First-principles data

tetragonal ScGaSn2 (P4/mmm, tetragonal) by r²SCAN => volume 22.0 Å³/atom
rhombohedral RbNa2Cu3As2 (R-3m, rhombohedral) by r²SCAN => volume 21.6 Å³/atom
trigonal TaCr3Al2C2 (P3m1, trigonal) by r²SCAN => volume 12.2 Å³/atom
rhombohedral AuBi2Te (R-3m, rhombohedral) by r2SCAN+rVV10 => volume 28.6 Å³/atom
tetragonal CaCu4As2 (P42/mnm, tetragonal) by r²SCAN => volume 15.5 Å³/atom
V5Ir2Pt4 (Pbam) by r²SCAN => volume 14.3 Å³/atom
orthorhombic TiNbZn (Fmm2, orthorhombic) by r²SCAN => volume 16.4 Å³/atom
monoclinic Hg2Sb3Br (C2/c, monoclinic) by r2SCAN+rVV10 => volume 31.3 Å³/atom